Calculated properties

Q: What does DFT-PBEsol give for CdTi4SnC2 (space group P-6m2)?
A: The density of electronic states g(E) within roughly 0.2 eV on either side of the Fermi level is 0.417 states/eV per atom, the arithmetic mean of the Voigt and Reuss shear moduli is 89.99 GPa, the polycrystalline Young's modulus (Hill) is 221.6 GPa, the elastic tensor component C<sub>11</sub> is 287.8 GPa, the elastic tensor component C<sub>12</sub> is 80.14 GPa and the elastic tensor component C<sub>13</sub> is 63.08 GPa.

Task: estimate the DFT-PBEsol result for CrB-type VB (space group Cmcm) (+2.4% biaxial strain in the (100) plane, other dimensions held).
Answer: density of electronic states g(E) within roughly 0.2 eV on either side of the Fermi level 0.332 states/eV per atom, mean Fermi speed 3.861 10⁵ m/s, strain energy per atom 22.26 meV/atom and mean in-plane stress σ<sub>∥</sub> (positive = tensile) 15.86 GPa

Task: estimate the DFT-r2SCAN result for Au<sub>2</sub>K (space group Imma, orthorhombic).
Answer: density of electronic states g(E) within roughly 0.2 eV on either side of the Fermi level 0.201 states/eV per atom

Task: estimate the DFT-r2SCAN result for HfSn<sub>2</sub>Ti (space group P4/mmm, tetragonal).
Answer: density of electronic states g(E) within roughly 0.2 eV on either side of the Fermi level 0.494 states/eV per atom, mean Fermi speed 4.792 10⁵ m/s, unscreened plasma energy averaged over polarisation directions 4.707 eV, bare in-plane plasma frequency ω<sub>p</sub>,ab 4.961 eV, mean ρ<sub>0</sub> × λ over crystal directions 14.43 10⁻¹⁶ Ω m² and ab-plane ρ × λ 13.69 10⁻¹⁶ Ω m²

Q: What does optB88-vdW give for AlCd<sub>2</sub> (space group P-62m, hexagonal) (remark: doubtful)?
A: The density of electronic states g(E) within roughly 0.2 eV on either side of the Fermi level is 0.368 states/eV per atom.

Task: estimate the mBEEF result for AuCu<sub>3</sub> (space group P6<sub>3</sub>/mmc, hexagonal).
Answer: density of electronic states g(E) within roughly 0.2 eV on either side of the Fermi level 0.308 states/eV per atom

Q: What does HSEsol+SOC give for CuInLa<sub>2</sub>Si<sub>2</sub> (space group P-6m2, hexagonal)?
A: The density of electronic states g(E) within roughly 0.2 eV on either side of the Fermi level is 0.458 states/eV per atom.

Task: estimate the optB86b-vdW result for CoLaSn<sub>5</sub> (space group P4/mmm, tetragonal).
Answer: density of electronic states g(E) within roughly 0.2 eV on either side of the Fermi level 0.624 states/eV per atom